Computed values

At the LDA level, non-polar orthorhombic (Pbcn) HfO2 with Zr on 50% of the cation sites, with the dopants filling adjacent cation planes in turn, normal to the polar phase's c axis (stress-free, Hf16Zr16O64 cell) (remark: not checked against measurements) shows a ΔE vs. Pca2_1 of 143.3 meV per formula unit.
According to HSE06 on r2SCAN+rVV10 geometries, Gd,Nb co-doped antipolar orthorhombic Pbca HfO₂ with 3.12% Gd and 3.12% Nb on the cation sites (stress-free, one quasi-random Hf30GdNbO64 cell) (remark: not checked against measurements) has a ΔE vs. Pca2_1 of -13.0 meV per formula unit.
At the PBEsol level, t-phase (P42/nmc) Hf₀.₅Zr₀.₅O₂ with La and Al dopants on 6.25% and 6.25% of the cation sites and compensating vacancies on 3.12% of the O sublattice (stress-free, one quasi-random Hf14Zr14La2Al2O62 cell) (remark: the same calculation in r2SCAN+rVV10 missed its lab check; the polar phase is strongly distorted; the tetragonal cell is distorted, and is tetragonal only on average) shows a ΔE vs. Pca2_1 of -31.0 meV per formula unit.
At the HSE06 on r2SCAN+rVV10 geometries level, antipolar orthorhombic ZrO₂ (Pbca) with 6.25 cat.% La, 6.25 cat.% Gd and charge-compensating oxygen vacancies (3.12% of O sites) (stress-free, one quasi-random Zr28La2Gd2O62 cell) (remark: not checked against measurements; the polar phase is strongly distorted) shows a ΔE vs. Pca2_1 of 1.8 meV per formula unit.
According to r2SCAN+rVV10, tetragonal (P42/nmc) ZrO2 (stress-free) (remark: this method missed its lab check) has a ΔE vs. Pca2_1 of 26.8 meV per formula unit.
At the PBEsol level, Sm-doped, O-deficient tetragonal ZrO₂ (P42/nmc) with Sm on 18.8% of cation sites and compensating vacancies on 4.69% of O sites (stress-free, one quasi-random Zr26Sm6O61 cell) (remark: the same calculation in r2SCAN+rVV10 missed its lab check; the polar phase is strongly distorted; the tetragonal cell is distorted, and is tetragonal only on average; nearer to cubic than to tetragonal) shows a ΔE vs. Pca2_1 of -56.1 meV per formula unit.
According to HSE06 on r2SCAN+rVV10 geometries, antipolar orthorhombic (Pbca) ZrO2 with La on 12.5% of the cation sites, Si on 6.25% of the cation sites and compensating vacancies on 3.12% of the O sites (stress-free, one quasi-random Zr26La4Si2O62 cell) (remark: not checked against measurements; the polar phase is strongly distorted) has a ΔE vs. Pca2_1 of 4.1 meV per formula unit.
At the HSE06 on r2SCAN+rVV10 geometries level, ZrO₂:Sc,Nb (6.25 and 6.25 cat%, respectively) in the monoclinic P21/c phase (stress-free, one quasi-random Zr28Sc2Nb2O64 cell) (remark: not checked against measurements) shows a ΔE vs. Pca2_1 of -61.3 meV per formula unit.
At the r2SCAN+rVV10 level, monoclinic HfO₂ (P21/c) with uncompensated O vacancies on 6.25% of O sites (stress-free, Hf32O60 cell) (remark: not checked against measurements) shows a ΔE vs. Pca2_1 of -30.6 meV per formula unit.
At the r²SCAN level, monoclinic Hf₀.₂₅Zr₀.₇₅O₂, space group P21/c, with Ge substituted on 6.25% of the cation sublattice (stress-free, one quasi-random Zr23Hf7Ge2O64 cell) (remark: not checked against measurements) shows a ΔE vs. Pca2_1 of -45.4 meV per formula unit.
According to PBEsol, antipolar orthorhombic (Pbca) HfO2 with Ba on 3.12% of the cation sites and compensating vacancies on 1.56% of the O sites (stress-free, one quasi-random Hf31BaO63 cell) (remark: not checked against measurements) has a ΔE vs. Pca2_1 of -17.1 meV per formula unit.
According to r²SCAN, In-doped, O-deficient tetragonal HfO₂ (P42/nmc) with In on 6.25% of cation sites and compensating vacancies on 1.56% of O sites (stress-free, one quasi-random Hf30In2O63 cell) (remark: the same calculation in r2SCAN+rVV10 missed its lab check; the tetragonal cell is distorted, and is tetragonal only on average) has a ΔE vs. Pca2_1 of 49.8 meV per formula unit.